{"compound": "Ag3P11", "space_group": "Cm", "system": "-4.5% biaxial strain in the (001) plane", "method": "HSE06 hybrid DFT", "calculated minimum direct band gap [eV]": 1.751}